NbTiSi4(100) slab (Pmma), 5.4 Å thick layer | r²SCAN (remark: doubtful: it includes the strain energy of another functional's geometry) | surface energy 1.63 J/m^2
corundum vanadium trioxide (R-3c) | PBE (remark: doubtful) | N(E) within ~0.2 eV of E_F 0.257 states/eV per atom | degree of spin polarisation around E_F 33.18 %
Si7C2Ge5 (R3m), substitutional bismuth impurity at the germanium site (Bi_Ge) (site 4 of 5), 1 out of 15 | PBE | N(E) within ~0.4 eV of E_F 0.140 states/eV per atom
α-trisilicon tetranitride, substitutional sulfur impurity at the nitrogen site (S_N) (site 4 of 4), 1 out of 16 | SevenNet-l3i5 (machine-learned potential) | substitutional energy 2.74 eV